Calculated properties

According to DFT-r2SCAN, RhLiF6 [R-3] has a density of 3.87 g/cm³, an energy above competing phases of -27 meV/atom and a cohesive energy of 3.55 eV/atom.
According to DFT-r2SCAN, Fe3Sb2 [P-6m2] has a density of 8.07 g/cm³, an energy above competing phases of 185 meV/atom, a cohesive energy of 3.63 eV/atom and a states at Fermi level of 0.53 per eV per atom.
According to r²SCAN+rVV10, rock-salt HgO has a density of 12.74 g/cm³, an energy above competing phases of 134 meV/atom, a cohesive energy of 2.11 eV/atom and a states at Fermi level of 0.30 per eV per atom. In experiments on HgO (Pnma), the density is 11.3 g/cm³. In experiments on HgO (rhombic, Pnma), the cohesive energy is 2.0619 eV per atom (0 K).
At the DFT-r2SCAN level, Pd2AgCsF6 [Pmn21] shows a density of 6.08 g/cm³, an energy above competing phases of 41 meV/atom and a cohesive energy of 3.40 eV/atom.
According to r²SCAN+D4, Au5BrCl4 [C2/m] has a density of 7.77 g/cm³ and an energy above competing phases of 14 meV/atom.
At the DFT-r2SCAN level, Au2Li3As2 [R-3m] shows a density of 7.36 g/cm³, a cohesive energy of 2.99 eV/atom and a states at Fermi level of 0.28 per eV per atom.
At the r²SCAN+U level, FeYO2 [R-3m] shows a density of 4.67 g/cm³ and an energy above competing phases of 217 meV/atom.
According to DFT-PBE, EuBaTe4 [P4/nbm] has a density of 6.13 g/cm³, an energy above competing phases of 13 meV/atom, a cohesive energy of 3.42 eV/atom and a states at Fermi level of 0.18 per eV per atom.
At the DFT-PBEsol level, AuAgS [Pbcm] shows a density of 8.69 g/cm³. Experimentally, AuAgS (petrovskaite) has a density of 9.44 g/cm³ (X-ray density).
According to DFT-r2SCAN, TaEuBa2O6 [R-3] has a density of 7.56 g/cm³, an energy above competing phases of -59 meV/atom and a cohesive energy of 6.39 eV/atom.
According to DFT-r2SCAN, MgNaBO3 [C2/m] has a density of 2.97 g/cm³ and a cohesive energy of 5.54 eV/atom.
According to DFT-r2SCAN, Au2PtCs2 [I4/mmm] has a density of 7.59 g/cm³, an energy above competing phases of 409 meV/atom and a cohesive energy of 2.69 eV/atom.